DFT results

Within r2SCAN+rVV10, NaZn$_{2}$InTe$_{4}$ (#121) is found to have a distance to the next valence band of 0.00 eV.
Within r2SCAN+rVV10, La$_{3}$FeSb (#221) is found to have a mean Bader basin volume (La) of 25.2 Å³, a mean Bader basin volume (Fe) of 17.6 Å³ and a mean Bader basin volume (Sb) of 46.7 Å³.
Ta$_{2}$VO$_{6}$ (#162) was studied in r2SCAN+U, where its net magnetic moment equals 0.00 μB/atom.
Ca5N2Se2 (C2/m) was studied in r2SCAN shifted to the HSE06 gap, where its theoretical onset above band gap equals 0.33 eV, its onset of direct absorption at 10 per μm equals 3.18 eV, its direct absorption at 589 nm equals 0.14 per μm and its efficiency of an ideal solar cell 0.5 μm thick by direct absorption equals 14.8 %.
CmAtO$_{5}$ (#15) was studied in r²SCAN, where its electrons per atom (filled shells, O 2p) equals 4.8 and its band centre from the Fermi level (filled shells, O 2p) equals -2.37 eV.
RbKAu$_{4}$As$_{2}$ (#82) was studied in r2SCAN+rVV10, where its quadrupole coupling size (K) equals 1.89 MHz and its highest NQR line (K) equals 0.946 MHz.
Within r2SCAN+U, Sr$_{3}$LaV$_{4}$O$_{12}$ (#87) is found to have a shear modulus of 112 GPa, a Young's modulus of 279 GPa, a Poisson ratio of 0.25, a density of 5.72 g/cm³, a hydrostatic bulk modulus of 187 GPa and a universal anisotropy index of 0.02.
RbKCrS$_{3}$ (#15) was studied in r2SCAN+rVV10, where its energy above hull equals 78 meV/atom, its cohesive energy equals 3.60 eV/atom and its density equals 2.87 g/cm³.
Fe$_{4}$Rh$_{5}$Pt (#123) was studied in r²SCAN, where its nearest neighbours (Fe–Rh) equals 2.51 Å and its nearest neighbours (Rh–Pt) equals 2.79 Å.
Ca$_{3}$SbTe (#64) was studied in r2SCAN+rVV10, where its elastic constant (C44) equals 27.9 GPa, its elastic constant (C55) equals 29.4 GPa and its elastic constant (C66) equals 24.9 GPa.
Within r2SCAN+rVV10, C16H20N2O6 (P-1) is found to have an electrons per atom (filled shells, C 2p) of 2.8, a band centre from the valence band top (filled shells, C 2p) of -4.96 eV, an electrons per atom (filled shells, H 1s) of 0.7, a band centre from the valence band top (filled shells, H 1s) of -5.57 eV, an electrons per atom (filled shells, O 2p) of 4.6 and a band centre from the valence band top (filled shells, O 2p) of -3.26 eV.
Ni$_{2}$Ru$_{2}$Ir (#11) was studied in r²SCAN, where its plasma frequency equals 3.48 eV, its rms Fermi velocity equals 2.21 ×10⁵ m/s, its resistivity times mean free path equals 9.78 ×10⁻¹⁶ Ω m², its lowest plasma frequency equals 2.93 eV, its highest plasma frequency equals 3.77 eV and its resistivity times mean free path along best axis equals 8.18 ×10⁻¹⁶ Ω m².
Within r²SCAN, Ba$_{5}$Pt$_{2}$Ag (#140) is found to have an interband ε2 (0.5 eV) of 67, an interband ε2 (0.75 eV) of 43, an interband ε2 (1 eV) of 32, an interband ε2 (1.25 eV) of 21, an interband ε2 (1.5 eV) of 14 and an interband ε2 (2 eV) of 8.6.
Y$_{5}$TeS$_{4}$ (#12) was studied in r²SCAN, where its mean Bader basin volume (Y) equals 15.8 Å³, its mean Bader basin volume (Te) equals 36.8 Å³ and its mean Bader basin volume (S) equals 27.7 Å³.
Within r2SCAN+rVV10, CsK$_{2}$CuS$_{2}$ (#58) is found to have an electron mass (along a) of 0.42 m_e, an electron mass (along b) of 0.52 m_e and an electron mass (along c) of 0.68 m_e.
RbAuPo$_{2}$ (#127) was studied in r2SCAN+rVV10, where its mean Bader basin volume (Rb) equals 28.5 Å³, its mean Bader basin volume (Au) equals 30.1 Å³ and its mean Bader basin volume (Po) equals 44.0 Å³.
Mg2FeTa2O8 (C2/c) was studied in r2SCAN+U, where its elastic constant (C46) equals -0.9 GPa.
Within r2SCAN+rVV10, TlCeMgS$_{3}$ (#62) is found to have an electrons per atom (filled shells, S 3p) of 4.9 and a band centre from the valence band top (filled shells, S 3p) of -3.10 eV.
Within HSE06, monoclinic Ba2PdS6U (C2/m, No. 12) is found to have a theoretical least direct gap of 1.42 eV, a theoretical band gap with spin-orbit coupling of 1.13 eV and a theoretical least direct gap with spin-orbit coupling of 1.37 eV.
Within r2SCAN+rVV10, Sr$_{5}$Sb$_{2}$OS (#123) is found to have a hole mass (in the ab plane) of 0.24 m_e and a hole mass (along c) of 2.9 m_e.
Ta$_{2}$IrPd$_{6}$ (#12) was studied in r²SCAN, where its absorption of a small sphere in water (400 to 700 nm) equals 10 μm²/μm³ and its absorption of a small sphere in water (700 to 1350 nm) equals 3.9 μm²/μm³.
C$_{3}$H$_{8}$NO$_{5}$P (#14) was studied in r2SCAN+rVV10, where its energy above hull equals 156 meV/atom, its cohesive energy equals 4.46 eV/atom and its density equals 1.79 g/cm³.
La$_{3}$RhGe (#62) was studied in r²SCAN, where its electrons per atom (filled shells, La 5d) equals 2.1, its band centre from the Fermi level (filled shells, La 5d) equals -1.81 eV, its electrons per atom (filled shells, La 4f) equals 0.2, its band centre from the Fermi level (filled shells, La 4f) equals -1.65 eV, its electrons per atom (filled shells, Rh 4d) equals 8.3 and its band centre from the Fermi level (filled shells, Rh 4d) equals -2.65 eV.
MnPd$_{4}$Ag$_{3}$ (#139) was studied in r²SCAN, where its mean Bader charge (Mn) equals 0.94 e, its mean Bader charge (Pd) equals -0.29 e and its mean Bader charge (Ag) equals 0.07 e.